Calculated properties

r²SCAN predicts that a P dopant on a Se site (site 2 of 2) in LaLuCu2O2Se2 (#99) (1 in every 8 substituted) has a substitutional energy of 0.95 eV.
MACE-MPA-0 (machine-learned potential) predicts that a P dopant on a N site in Zr3SnN (#63) (1 in every 6 substituted) has a substitutional energy of 1.22 eV.
r2SCAN+D3(BJ) gives a C dopant on a N site (3-fold site) in Hf3N2O3 (#36) (1 in every 8 substituted) (remark: doubtful: it includes the strain energy of another functional's geometry) a substitutional energy of 4.65 eV.
r2SCAN+D3(BJ) gives Zn substituting for In (4-fold site) in In2Te3 (P1) (1 in 14) (remark: doubtful) a substitutional energy of 0.58 eV.
r²SCAN predicts that a Zr dopant on a Gd site in zircon gadolinium orthovanadate (1 in every 6 substituted) has a substitutional energy of 1.56 eV.
r2SCAN+rVV10 predicts that a Zn dopant on a Ta site (6-fold site) in Ta3B2 (#127) (1 in every 18 substituted) has a substitutional energy of 3.82 eV.
HSE gives Nb substituting for V (site 1 of 4) in TiV8Mo3 (P3m1) (1 in 24) a substitutional energy of 0.70 eV.
DFT-LDA predicts that a Mg dopant on an Ag site in IrAgCu6 (#123) (1 in every 4 substituted) (remark: doubtful: it includes the strain energy of another functional's geometry) has a substitutional energy of -0.57 eV.
r²SCAN predicts that an In dopant on a Pt site in B20 PtAl (1 in every 16 substituted) has a substitutional energy of 2.89 eV.
HSE predicts that a Se dopant on a Te site in ordered Cd0.75Hg0.25Te (#121) (1 in every 16 substituted) (remark: doubtful: it includes the strain energy of another functional's geometry) has a substitutional energy of -0.18 eV.
HSE gives a Ga dopant on an In site in Hf5In2 (#2) (1 in every 8 substituted) (remark: doubtful: it includes the strain energy of another functional's geometry) a substitutional energy of -0.14 eV.
r²SCAN gives a Tl dopant on an Al site (15-fold site) in Fe3Al2Si3 (#2) (1 in every 8 substituted) a substitutional energy of 2.92 eV.
DFT-LDA gives a Cu dopant on an Ag site in Ag2HgSnSe2Te2 (#5) (1 in every 8 substituted) (remark: doubtful: it includes the strain energy of another functional's geometry) a substitutional energy of -0.20 eV.
rSCAN predicts that a Ge dopant on a Si site (site 1 of 2) in MgCdSi2P4 (#82) (1 in every 8 substituted) (remark: doubtful: it includes the strain energy of another functional's geometry) has a substitutional energy of 0.50 eV.
r²SCAN predicts that Pb substituting for Al (site 6 of 6) in Ga2Al6N7P (P3m1) (1 in 18) has a substitutional energy of 5.24 eV.
GGA-PBEsol predicts that a Sb dopant on an Ir site in Ba2Ir3O9 (#197) (1 in every 6 substituted) has a substitutional energy of -2.17 eV.
r²SCAN predicts that a Li dopant on a Ta site in fergusonite lutetium orthotantalate (#15) (1 in every 4 substituted) has a substitutional energy of 12.44 eV.
DFT-LDA predicts that Hg substituting for Al (4-fold site) in RuPtAl4 (R-3m) (1 in 16) (remark: doubtful: it includes the strain energy of another functional's geometry) has a substitutional energy of 1.17 eV.
DFT-LDA predicts that substitutional Mo in diamond cubic elemental silicon (#227) (1 in every 54 substituted) (remark: doubtful) has a substitutional energy of 3.37 eV.
HSE predicts that a Cd dopant on an In site in Mg5PdIn (#123) (1 in every 4 substituted) has a substitutional energy of 0.29 eV.
HSE predicts that a Bi dopant on a W site in tetragonal barium tungsten oxide (1 in every 4 substituted) has a substitutional energy of 9.80 eV.
GGA-PBEsol predicts that an In dopant on a Mo site (site 1 of 2) in β-magnesium molybdate (#12) (1 in every 4 substituted) has a substitutional energy of 9.40 eV.
PBEsol+D3(BJ) predicts that a Bi dopant on a Te site (site 4 of 4) in Cd5HgS2Te4 (#156) (1 in every 12 substituted) (remark: doubtful: it includes the strain energy of another functional's geometry) has a substitutional energy of 1.70 eV.
GGA-PBEsol gives a Hf dopant on a vanadium site in L12 VPt3 (1 in every 8 substituted) a substitutional energy of -2.16 eV.